DFT results

According to B3LYP-D4/C-PCM, the third transition state in the aqueous cleavage of the Hf-N bond of Hf(OH)3-NHHf(OH)3 (a cluster model of the oxidised surface of a nitride of Hf) by H2O2 (keeping its O-O bond) (3 further explicit waters, etchant at 1 mol/L, a path on which the metal first binds the new group; at this point: H transfer) has a Hf–N distance to the leaving group of 2.285 Å and a magnitude of the imaginary wavenumber of 441 cm^-1.

According to PBEsol on HSE06 geometries, Sn on Hf's site next to Y on Hf's site in monoclinic HfO2 [P21/c] (charge 0, spin 1/2, about C1 symmetry, nucleus: O with 1 Sn at 2.01 Å, 1 Hf at 2.10 Å, 1 O at 2.23 Å and 1 Y at 2.39 Å, 2.23 Å from the atom with the most spin) has a ¹⁷O Fermi contact term of -26.8 MHz, an anisotropic part b of the ¹⁷O hyperfine interaction (A∥ = a_iso + 2b) of -50.8 MHz, a ¹⁷O NQCC of 5.83 MHz and a Voronoi atomic spin population ρ of 0.329 electrons.

According to harmonic transition-state theory on rev-vdW-DF2, the reaction MoO2(acac)2* → MoO2(CH3C(O)CC(CH3)O)(acac)* + H* on Mo(110) precovered with 9.1 O per nm² (1.75 nm² cell, acac: acetylacetonate) (remark: this method missed its lab check on clean surfaces' barriers; the barrier may be too high, as the path starts above the reactants' lowest state; may be too fast, as any rise to the separated fragments isn't counted) has a log10(k_f/s⁻¹) at 200 °C of 1.7, a log10(k_f/s⁻¹) at 300 °C of 3.7, a log10(k_f/s⁻¹) at 400 °C of 5.2 and a decadic logarithm of the reactive sticking coefficient at 300 °C in the absence of blocking by the layer of 0.0.

According to PBEsol, the band of the scissor of NH2 bonded to Si (7 modes per cell) at the reacting site before the step N-H* + HfI4 → N-HfI3* + HI on β-Si3N4(0001) surface terminated with 6.0 NH2 and 6.0 NH per nm² (slab model with a cell area of 1.5 nm²) (remark: not checked against measurements) has an infrared intensity per cell for polarization perpendicular to the surface of 210 km/mol.

According to RPBE//r²SCAN+rVV10, the reaction H2(g) + Cl* → H* + HCl(g) (exchange with a surface group; the molecule's H atom bonds to the surface group's Cl atom, and the rest of the molecule stays on the surface) at a surface Ga atom on otherwise clean GaAs(111)A (2×2) (As-H at a neighbouring site, 1.66 nm² periodic surface cell) (remark: not checked against measurements) has an E_a,fwd, largest local-minimum-to-saddle rise of 1.05 eV, a TS energy vs. separated reactants of 1.08 eV, a ΔE‡_rev (referenced to an intermediate) of 0.54 eV and an overall reaction barrier, maximum energy rise from any state to a subsequent state, including product desorption of 1.08 eV.

According to DD-RSH-CAM, Pd on Mg's site in MgZnO2 [Pmc21] (an ordered alloy) has a zero-phonon line for electron capture in charge state +1 of 3.11 eV, a Franck–Condon relaxation energy on electron trapping by the +1 charge state of 1.00 eV, a ⟨ħω⟩ (e⁻ capture, initial q = +1) of 72 meV, a S (Huang–Rhys, lower bound) for e⁻ capture at q = +1 of 13.8, a classical energy barrier to non-radiative electron capture by the defect in charge state +1 of 1.12 eV and a free-to-bound emission peak (radiative electron capture, initial q = +1) of 2.11 eV.

At the optB88-vdW//rev-vdW-DF2 level, the reaction CCHCHC(O)CCHCHC* → CCHCHCO* + CCHCHC* on Pt(111) (remark: the same calculation in rev-vdW-DF2 missed its lab check) shows an activation energy from the adsorbed reactant of 0.94 eV.

At the PBE0-D3(BJ)//ωB97X-D3(BJ) level, the product-complex minimum on the gas-phase potential energy surface for the protolysis Rh(CH2CHCH2)(CO)2 + CH3SH → Rh(CH3S)(CO)2 + CH3CHCH2 (spin multiplicity 1) (remark: not checked against measurements) shows an enthalpy change from the free reactants at 298 K of -61.1 kJ/mol.

According to RPBE//rev-vdW-DF2, CHCHCCHC on Co/Si-terminated CoSi2(110) (remark: the same calculation in rev-vdW-DF2 missed its lab check) has a reaction energy of formation from gaseous CH4 and gaseous H2 of 7.08 eV.

At the r²SCAN-D4/SMD//B3LYP-D4 level, the splitting of the silicon model compound SiH(SiH3)2-SiH3 at the Si-Si bond by the OH⁻ anion in water (with 2 extra explicit water molecules and 1 M etchant, via an associative route) (remark: this method missed its lab check) shows a Gibbs energy of activation at 25 °C taken as the largest increase from the reactants or any preceding minimum of 52.2 kJ/mol and a base-10 logarithm of the per-bond Eyring rate in s⁻¹ at 25 °C and an etchant concentration of 1 mol L⁻¹ of 3.6.

According to r²SCAN+rVV10, the orthorhombic antipolar polymorph of Hf0.5Zr0.5O2 with Pbca symmetry (epitaxially strained to the (101) plane of the polar phase at 0% biaxial strain, in its own lowest-energy orientation, single Hf16Zr16O64 SQS) has an effective coordination number of hafnium of 6.9, a mean bond length around Hf of 2.138 Å, an effective coordination number of zirconium of 6.8, a mean bond length around Zr of 2.150 Å, an effective coordination number of oxygen of 3.5 and a mean bond length around O of 2.142 Å.

According to ωB97M-V/SMD//B3LYP-D4 with 12 explicit outer waters, the aqueous equilibrium [Hf(OH)2(H2O)6]²⁺ + C6H6O ⇌ [Hf(C6H5O)(OH)(H2O)6]²⁺ + H2O (ligand, in any protonation state: phenolate) (remark: not checked against measurements, and ωB97M-V/SMD's mean absolute error on binding constants is 2.5 log units) has a logarithmic equilibrium constant log K at 25 °C of 3.4 and a standard molar Gibbs energy of reaction at 25 °C of -19.2 kJ/mol.

According to PBE0-D4//rev-vdW-DF2, solid Tl(C12H28NP2S2) (C12H28NP2S2 has SMILES CC(C)P(=S)(N=P([S-])(C(C)C)C(C)C)C(C)C) (molecular crystal in the P-1 structure, primitive cell of 2 formula units) (remark: the same calculation in rev-vdW-DF2 missed its lab check on differences between like compounds; melting and decomposition are ignored; this method overstates metal-organics' vapor pressures, on average over tenfold; the crystal's vibrations may need more k-points) has a log10(p_vap/Pa) at 25 °C of -6.1, a log10(p_vap/Pa) at 150 °C of 1.0, a log10(p_vap/Pa) at 200 °C of 2.8, a log10(p_vap/Pa) at 250 °C of 4.2 and a temperature giving 1 Torr saturation vapor pressure over the solid of 453 K.

According to r²SCAN+rVV10, cation-codoped polar orthorhombic ZrO2 containing Ge (6.25% of cation sites) and Sn (6.25% of cation sites) (zero stress, one Zr28Ge2Sn2O64 SQS supercell, coherent switching path through the t-phase) (remark: this method missed its lab check; the path passes a structure below both polar states; real films switch at far lower fields) has a forward intrinsic coercive field (maximum-slope estimate from the switching path) of 11.7 MV/cm and an intrinsic coercive field from max. dE/dP along the path, backward switching of 8.0 MV/cm.

At the BEEF-vdW on rev-vdW-DF2 geometries level, an ordered monolayer of the phosphonic acid C11H26NO3P (R-PO(OH)2 → RPO3H* + H*, R = 11-aminoundecyl, H* on a surface anion) on adsorbate-free AlN(10-10) (grafting density 4.32 molecules/nm², 2 per simulation cell) (remark: not checked against measurements; protons moved, so the layer isn't quite the equation's product; the molecules pull a cation off the surface, and may etch it) shows an average reaction energy per adsorbate (uncoated surface and gas as reference, negative = favourable) of -6.03 eV.

According to HISS, Hf on In's site next to a vacancy of Ga in InGaZnO4 [P2/m] (with its cations ordered, on the In site with 6 O neighbours at a mean 2.19 Å, net spin 2 μB at charge 0 and 1 μB at charge -1) (remark: one charge is never the lowest (negative U); such values missed their lab check) has a free-to-bound emission linewidth at 0 K (electron capture in charge state 0) of 0.52 eV.